1. hydroxylated (101) surface of α-cristobalite SiO2, 4.9 OH nm⁻², all single silanols, reaction O-SiMe2(NMe2)* + OH → O-SiMe2(OH)* + NMe2 (ligand's substitution by a radical; following O-H* + SiMe2(NMe2)2 → O-SiMe2(NMe2)* + HNMe2; the grafted Si is bonded to one O of the surface), 1.63 nm² cell: r2SCAN+rVV10 product-state bond length of the newly formed Si–O bond 1.66 Å